{"formula": "K2PdSe2", "sg": "Immm", "xc": "optB86b-vdW", "calculated bandgap energy [eV]": 0.77}
{"formula": "CrBaFrF5", "sg": "I4/mmm", "xc": "r2SCAN+U+rVV10", "calculated bandgap energy [eV]": 1.99}
{"formula": "RhFe7", "sg": "P4/mmm", "xc": "DFT (r2SCAN)", "calculated bandgap energy [eV]": 0.00}
{"formula": "Al2CoNiO6", "sg": "R3", "xc": "r2SCAN+U", "calculated bandgap energy [eV]": 1.23}
{"formula": "AuNa2Sb", "sg": "Cmcm", "xc": "DFT-PBE", "calculated bandgap energy [eV]": 0.32}
{"formula": "GaAgPd2", "sg": "Immm", "xc": "DFT (r2SCAN)", "calculated bandgap energy [eV]": 0.00}
{"formula": "Cs2TlAlH6", "sg": "Fm-3m", "xc": "PBE0", "calculated bandgap energy [eV]": 2.39}
{"formula": "GeAs4Te7", "sg": "P-3m1", "xc": "hybrid DFT (HSE06)", "calculated bandgap energy [eV]": 0.42}